Computed values

Ag2GeO3(011) [P212121]/MnF2(100) [P42/mnm] junction; r2SCAN+rVV10; work of separation per unit area: 0.771 J/m2; minimum atom–atom distance between film and substrate: 2.07 angstrom; interfacial dipole shift: -0.309 eV